Calculated properties

InBa3S4Cl [I4/mcm, No. 140] by r²SCAN → calculated Eg (direct) 3.39 eV
plumbous chloride [Pca2_1, No. 29] by r2SCAN+rVV10 → calculated VBM–CBM gap 3.60 eV; vs observed: PbCl2 (orthorhombic, Pnma): band gap = 4.86 eV (5 K, from n=1 and n=2 excitons, assumed hydrogenic, exciton series)
bismuth oxytelluride [P-3m1, No. 164] by HSE06 → calculated Eg (direct) 1.81 eV
IrSbAs [P2_1/c, No. 14] by r²SCAN → E_f -0.42 eV/atom
thallium cobalt trichloride [Pm-3m, No. 221] by r2SCAN+U+rVV10 → highest magnetic moment on any atom 2.63 Bohr magnetons, volume magnetization μ0M 0.00 T, E(lowest non-FM order) − E(FM) -77 meV per magnetic atom
KCrF6 [R-3] by r²SCAN → ρ_calc 3.10 g/cc, signed distance to the hull of all other phases (positive above) -59 meV atom⁻¹, cohesive energy Ec 3.90 eV/atom
Ga2PdGd [Cmcm, No. 63] by PBE → E_f -0.79 eV/atom
calcium magnesium tungstate [R3, No. 146] by r²SCAN → ρ_calc 5.47 g/cc, signed distance to the hull of all other phases (positive above) 23 meV atom⁻¹, cohesive energy Ec 6.08 eV/atom